Calculated properties

At the r²SCAN on r²SCAN+rVV10 geometries level, a Cl atom (in Cl2Hf; bonded to Hf; accepting an H bond from O) of the adsorbed product of the step O-H* + O-HfCl3* → (O)2HfCl2* + HCl (earlier: HfCl4 binds at O-H and loses Cl as HCl) on HfO2 (amorphous, 6.7 surface OH per nm²) (adsorbate coverage of 0.84 per nm²) (remark: one small patch, and a learned potential made the glass; the product may have lower forms) shows a Bader charge of Cl (ground state) of -0.69 e, a Bader charge of Cl (with the core hole, counting its charge) of 0.07 e and an adsorbate's gain of Bader electrons with the core hole (which overstates the charge transfer) of 0.25.
According to r²SCAN on r²SCAN+rVV10 geometries, a Cl atom (bonded to W, and to Ta of the surface; Cl-W 2.43 Å, Cl-surface Ta 2.41 Å; one of 2 alike) of intact adsorbed WCl5 on bare cubic TaN(100), distorted (coverage 0.65 per nm²) (remark: the thin slab distorts; the surface is metastable, as it has a lower form) has a Bader charge of Cl (ground state) of -0.56 e, a Bader charge of Cl (with the core hole, counting its charge) of -0.03 e and an adsorbate's gain of Bader electrons with the core hole (which overstates the charge transfer) of 0.67.
According to DFT-r2SCAN, Cl in an interstitial position (Cl(i)) in RuTi (space group #221) (lowest-energy site, Cl coordinated by 2 Ru and 4 Ti) has a Bader charge of Cl of -0.98 e and a Bader volume of Cl of 13.2 Å³.
At the DFT-r2SCAN level, diffusion of interstitial Cl in pentatitanium trisilicide (Ti5Si3) (space group #193) (highest TS for [001] diffusion, Cl–Ti coordination number 3) shows a Bader charge of Cl of -0.98 e and a Bader volume of Cl of 18.3 Å³.
At the DFT-r2SCAN level, interstitial Cl in Ti (space group P63/mmc) (most stable site, Cl next to 6 Ti) shows a Bader charge of Cl of -1.41 e and a Bader volume of Cl of 16.8 Å³.
According to r²SCAN on r²SCAN+rVV10 geometries, a Cl atom (bonded to W, and to Rh of the surface) of intact adsorbed WOCl4 on pristine Rh(111) (adsorbate coverage of 1.01 per nm²) (remark: partly dissociated, with a bond stretched by over 18%; at best metastable, as a reacted form is lower) has a Bader charge of Cl (ground state) of -0.44 e, a Bader charge of Cl (with the core hole, counting its charge) of 0.00 e and an adsorbate's gain of Bader electrons with the core hole (which overstates the charge transfer) of 0.72.
At the r²SCAN on r²SCAN+rVV10 geometries level, a Cl atom (bonded to Ga of the surface) of reacted SiCl4 (split into Cl3Si (on As) and Cl (on Ga)) on bare In0.5Ga0.5As(110) (coverage 0.69 per nm²) (remark: the alloy is an ordered stand-in; other products may be lower) shows a Bader charge of Cl (ground state) of -0.62 e, a Bader charge of Cl (with the core hole, counting its charge) of 0.06 e and an adsorbate's gain of Bader electrons with the core hole (which overstates the charge transfer) of 0.27.